Computed values

We ran HSE06+D3 on AgBiSeBr2 in Cmc21, #36 and found that its magnetic moment per atom is 0.00 μB per atom.

We ran r²SCAN on intermetallic Sc2HfFe6 in Imma, #74 and found that its magnetic moment per atom is 1.15 μB per atom.

When the cesium mercury zinc fluoride Cs2HgZnF6 in Fm-3m, #225 is calculated with r2SCAN+rVV10, the magnetic moment per atom is 0.00 μB per atom.

We ran r2SCAN+U on Mn3(AsO4)2 in C2/m, #12 and found that its magnetic moment per atom is 0.00 μB per atom.

We ran GGA-PBE on the rubidium silver neodymium selenide RbAgNd2Se4 in Cmcm, #63 (remark: 4f moments left out) and found that its magnetic moment per atom is 0.00 μB per atom.

When LuSiSe3 in R-3, #148 is calculated with r2SCAN+rVV10, the magnetic moment per atom is 0.00 μB per atom.

We ran r²SCAN on the cesium ytterbium cadmium fluoride Cs2YbCdF6 in Fm-3m, #225 and found that its magnetic moment per atom is 0.00 μB per atom.

We ran GGA-PBE on the lead tungsten oxide Pb3WO6 in R3, #146 and found that its magnetic moment per atom is 0.00 μB per atom.

We ran r²SCAN on the sodium lutetium rhodium boride NaLuRh4B4 in F222, #22 and found that its magnetic moment per atom is 0.00 μB per atom.

We ran r2SCAN+rVV10 on Cs2AgCuCl5 in P4/mmm and found that its magnetic moment per atom is 0.00 μB per atom.

We ran GGA-PBE on CsHSO3 in R3m, #160 and found that its magnetic moment per atom is 0.00 μB per atom.

We ran r²SCAN on the magnesium manganese arsenide MgMn5As4 in P-4m2, #115 (remark: the magnetic order is undecided) and found that its magnetic moment per atom is 0.50 μB per atom.

We ran GGA-PBE on the strontium copper manganese oxide SrCu3Mn4O12 in Im-3, #204 and found that its magnetic moment per atom is 0.45 μB per atom.

When the cesium zinc arsenide CsZnAs in P63/mmc, #194 is calculated with HSEsol, the magnetic moment per atom is 0.00 μB per atom.

We ran r2SCAN+rVV10 on Mg2ZnS2Br2 in P3m1, #156 and found that its magnetic moment per atom is 0.00 μB per atom.

We ran r2SCAN+rVV10 on intermetallic Ba2Pt in P-3m1, #164 and found that its magnetic moment per atom is 0.00 μB per atom.

When Li4(PO4)F in I-4 is calculated with r²SCAN, the magnetic moment per atom is 0.00 μB per atom.

We ran r²SCAN on intermetallic Zr2Pd3AgIn2 in R3m, #160 and found that its magnetic moment per atom is 0.00 μB per atom.

We ran r2SCAN+rVV10 on the cesium thallium yttrium telluride CsTlY2Te4 in R-3m, #166 and found that its magnetic moment per atom is 0.00 μB per atom.

We ran r²SCAN on the sodium manganese oxide NaMn2O4 in R-3m, #166 and found that its magnetic moment per atom is 0.29 μB per atom.

We ran r²SCAN on Mn2Co4GaP in I41/amd and found that its magnetic moment per atom is 1.25 μB per atom.

We ran r²SCAN on LiCo(CO3)2 in R-3, #148 and found that its magnetic moment per atom is 0.00 μB per atom.

When the potassium chromium oxide K3CrO4 in I-42m, #121 is calculated with GGA-PBE, the magnetic moment per atom is 0.12 μB per atom.

We ran r2SCAN+U on FeB2O4 in I-4 and found that its magnetic moment per atom is 0.00 μB per atom.

We ran r²SCAN on cherepanovite (RhAs) and found that its magnetic moment per atom is 0.00 μB per atom.

When the manganese niobium oxide MnNbO4 in P-421m, #113 is calculated with r²SCAN, the magnetic moment per atom is 0.00 μB per atom.

When the lutetium yttrium hydride LuY2H6 in P4/nmm, #129 is calculated with r²SCAN, the magnetic moment per atom is 0.00 μB per atom.

When the calcium copper manganese oxide Ca3Cu2Mn3O12 in P1, #1 is calculated with r2SCAN+U (remark: the magnetic order is undecided), the magnetic moment per atom is 0.25 μB per atom.

When Ca2MnNbO6 in P21/c is calculated with GGA-PBE, the magnetic moment per atom is 0.00 μB per atom.

When LiLu2SbO6 in P1 is calculated with HSE, the magnetic moment per atom is 0.00 μB per atom.

We ran GGA-PBE on the thallium niobium sulfide Tl3NbS4 in I-43m, #217 and found that its magnetic moment per atom is 0.00 μB per atom.

When the uranium gallium nitride U5Ga3N in P63/mcm, #193 is calculated with r²SCAN, the magnetic moment per atom is 0.36 μB per atom.